Calculated properties

Formula; Symmetry; Case; Functional; As–N distance for the 3rd nearest N atom among the neighbors of As and of its initial site [Å]; As–N stretching force constant for the 3rd nearest N among the neighbors of As and of its initial site [eV/Å²]; As–N distance (4th nearest N among the neighbors of As and of its original site) [Å]; k_stretch(As–N) for the 4th closest N to As among those adjacent to it or to its initial site [eV/Å²]
beta-silicon nitride; P63/m; As_Si center, relaxed off-site As, interstitial–vacancy-like configuration, defect charge -3; PBEsol; 2.87; 1.8; 3.69; -0.3